DFT results

crystal  symmetry  method  result
HgSnSe  P3m1  r2SCAN+rVV10  mean Bader basin volume V$_{Bader}$ of Hg 29.3 Å3; mean Bader basin volume V$_{Bader}$ of Sn 23.6 Å3; mean Bader basin volume V$_{Bader}$ of Se 29.6 Å3
Sr$_8$AsP$_3$Br$_4$  R-3m  r2SCAN+rVV10  energy spacing of the two uppermost valence bands 0.00 eV